DFT results

Zr6HfSc [P-6m2] by PET-OMat-S (machine-learned potential) -> isotropic shear modulus μ (Hill approximation) 46.31 GPa, VRH-averaged elastic modulus E 118.2 GPa, C11 153.2 GPa, C12 49.38 GPa, C13 55.14 GPa, C33 170.0 GPa
Ni3CoNb2 [Cmmm] by PET-OMat-S (machine-learned potential) -> isotropic shear modulus μ (Hill approximation) 76.03 GPa, VRH-averaged elastic modulus E 202.3 GPa, Poisson's ratio from the Hill-averaged bulk and shear moduli 0.331, longitudinal sound velocity vl (polycrystalline) 5.806 km s⁻¹, transverse sound velocity vt of the polycrystalline aggregate 2.921 km s⁻¹, Debye temperature from elastic wave velocities 414.0 K
Zn4Hg2SeTe5 [P3m1] by PET-OMAD-S+D3(BJ) (machine-learned potential) -> isotropic shear modulus μ (Hill approximation) 17.97 GPa, VRH-averaged elastic modulus E 48.30 GPa, C11 76.88 GPa, C12 36.36 GPa, C13 35.97 GPa, C33 96.49 GPa
C10H10Au2Cl2N2S2 [P-1] by rVV10 -> isotropic shear modulus μ (Hill approximation) 3.62 GPa, VRH-averaged elastic modulus E 10.01 GPa, Poisson's ratio from the Hill-averaged bulk and shear moduli 0.384
Nb2Co5NiAl4 [I4/mmm] by PET-OMat-S (machine-learned potential) -> isotropic shear modulus μ (Hill approximation) 88.11 GPa, VRH-averaged elastic modulus E 227.2 GPa, C11 300.1 GPa, C12 101.7 GPa, C13 137.9 GPa, C33 263.0 GPa
Sn2ScNaO6 [R3] by GGA-PBEsol -> isotropic shear modulus μ (Hill approximation) 71.28 GPa, VRH-averaged elastic modulus E 184.1 GPa, C11 257.1 GPa, C12 118.5 GPa, C13 92.48 GPa
InScN2 [Pmc21], on the lattice of InGaN2 by PET-OMAD-S (machine-learned potential) -> isotropic shear modulus μ (Hill approximation) 33.24 GPa, VRH-averaged elastic modulus E 94.74 GPa, Poisson's ratio from the Hill-averaged bulk and shear moduli 0.425, longitudinal sound velocity vl (polycrystalline) 6.608 km s⁻¹, transverse sound velocity vt of the polycrystalline aggregate 2.384 km s⁻¹, Debye temperature from elastic wave velocities 340.0 K
Mo3MnIr4 [Cmmm] by PET-OMat-S (machine-learned potential) -> isotropic shear modulus μ (Hill approximation) 155.6 GPa, VRH-averaged elastic modulus E 383.5 GPa, Poisson's ratio from the Hill-averaged bulk and shear moduli 0.233, longitudinal sound velocity vl (polycrystalline) 5.303 km s⁻¹, transverse sound velocity vt of the polycrystalline aggregate 3.130 km s⁻¹, Debye temperature from elastic wave velocities 423.1 K
Cs2Ru4As3P [Amm2] by SevenNet-l3i5 (machine-learned potential) -> isotropic shear modulus μ (Hill approximation) 21.11 GPa, VRH-averaged elastic modulus E 54.72 GPa, Poisson's ratio from the Hill-averaged bulk and shear moduli 0.296, longitudinal sound velocity vl (polycrystalline) 3.421 km s⁻¹, transverse sound velocity vt of the polycrystalline aggregate 1.842 km s⁻¹, Debye temperature from elastic wave velocities 210.2 K
CoSr2H5 [I4mm] by MACE-MPA-0 (machine-learned potential) -> isotropic shear modulus μ (Hill approximation) 28.45 GPa, VRH-averaged elastic modulus E 71.29 GPa, C11 83.47 GPa, C12 38.49 GPa, C13 26.60 GPa, C33 83.06 GPa
Ni4PtCoFe6 [Amm2] by PET-OMat-S (machine-learned potential) -> isotropic shear modulus μ (Hill approximation) 78.13 GPa, VRH-averaged elastic modulus E 202.9 GPa, Poisson's ratio from the Hill-averaged bulk and shear moduli 0.298, longitudinal sound velocity vl (polycrystalline) 5.292 km s⁻¹, transverse sound velocity vt of the polycrystalline aggregate 2.836 km s⁻¹, Debye temperature from elastic wave velocities 414.9 K
BiScTe [P4/nmm] by DFT-LDA -> isotropic shear modulus μ (Hill approximation) 31.32 GPa, VRH-averaged elastic modulus E 81.82 GPa, C11 111.6 GPa, C12 76.77 GPa, C13 33.08 GPa, C33 126.9 GPa
Na2SiS3 [Cmc21] by PET-MAD-S 1.6 (machine-learned potential) -> isotropic shear modulus μ (Hill approximation) 12.91 GPa, VRH-averaged elastic modulus E 34.14 GPa, Poisson's ratio from the Hill-averaged bulk and shear moduli 0.322, longitudinal sound velocity vl (polycrystalline) 4.987 km s⁻¹, transverse sound velocity vt of the polycrystalline aggregate 2.553 km s⁻¹, Debye temperature from elastic wave velocities 296.0 K
SmSeF [P4/nmm] by SevenNet-l3i5 (machine-learned potential) -> isotropic shear modulus μ (Hill approximation) 41.18 GPa, VRH-averaged elastic modulus E 107.9 GPa, C11 152.2 GPa, C12 76.68 GPa, C13 71.02 GPa, C33 118.5 GPa
Al5Pt2Co2Rh [P4/mmm] by HSE06 hybrid DFT (remark: doubtful) -> isotropic shear modulus μ (Hill approximation) 79.85 GPa, VRH-averaged elastic modulus E 207.2 GPa, C11 225.5 GPa, C12 152.0 GPa, C13 129.8 GPa, C33 263.5 GPa
InB3N4 [Cm] by PET-OMat-S (machine-learned potential) -> isotropic shear modulus μ (Hill approximation) 121.4 GPa, VRH-averaged elastic modulus E 304.7 GPa, Poisson's ratio from the Hill-averaged bulk and shear moduli 0.255, longitudinal sound velocity vl (polycrystalline) 8.781 km s⁻¹, transverse sound velocity vt of the polycrystalline aggregate 5.036 km s⁻¹, Debye temperature from elastic wave velocities 806.3 K